{"compound": "ReNb2ZrS8", "space_group": "P3m1", "system": "+4.5% shear strain between [1-100] and [11-20]", "method": "vdW-DF2", "electronic density of states near the Fermi level (within about 0.4 eV) [states/eV per atom]": 0.582}
{"compound": "FeMnTi2", "space_group": "Pm-3m", "method": "DFT (LDA)", "remark": "doubtful", "relative energy E_rel (reference: Fm-3m ordering) [meV/atom]": -0.186, "Poisson's ratio (Hill)": 0.320, "longitudinal sound velocity v_l (polycrystalline) [km s⁻¹]": 6.918, "transverse sound velocity v_t of the polycrystalline aggregate [km s⁻¹]": 3.561, "elastic-constant Debye temperature T_D [K]": 516.7}
{"compound": "SnSc4Se3", "space_group": "Cmmm", "method": "DFT-PBEsol", "remark": "without LO-TO splitting", "top zone-centre optical mode [1/cm]": 264}
{"compound": "titanium nitride bromide", "space_group": "R-3m", "system": "on the lattice of ZrNBr", "method": "DFT (LDA)", "calculated bandgap energy [eV]": 0.9}
{"compound": "Ag3Cd", "space_group": "P6_3/mmc", "system": "-0.75% biaxial strain in the (0001) plane", "method": "DFT (r2SCAN)", "length of lattice vector a [Å]": 5.817, "unit-cell edge length c [Å]": 4.881, "mass density [g/cm3]": 10.12, "mean distance to the closest neighbouring atom [Å]": 2.892, "shortest Ag–neighbor distance in the first coordination shell [Å]": 2.886, "longest Ag bond length in the first coordination shell [Å]": 2.970}
{"compound": "Pd4TiMg", "space_group": "Cmmm", "method": "MS-PBEl", "formation energy from the elements [eV atom⁻¹]": -0.6}
{"compound": "BiAg3O4", "space_group": "P-43m", "method": "hybrid DFT (HSE06)", "calculated bandgap energy [eV]": 0.0}
{"compound": "Cd3Hg2SSe4", "space_group": "R3m", "system": "-1% uniaxial strain along [0001]", "method": "PET-MAD-S 1.6 (machine-learned potential)", "atomic volume [Å³/atom]": 28}